DFT results

- orthorhombic CoPt2Ni (space group Pmm2, orthorhombic): r²SCAN+rVV10 density of states within about 0.2 eV of the Fermi energy 0.885 states/eV per atom, mean Fermi velocity ⟨v_F⟩ 3.579 10⁵ m/s, spin polarization near E_F -68.14 %, max. atomic spin moment m_s 2.190 μ_B
- trigonal Cd4Hg2Se3Te3 (space group P3m1, trigonal), Au atom occupying a Hg lattice site (next to 1 Se and 3 Te), 1 in 6: HSE (remark: doubtful) net spin magnetization integrated over the cell 0.000 μ_B, max. atomic spin moment m_s 0.000 μ_B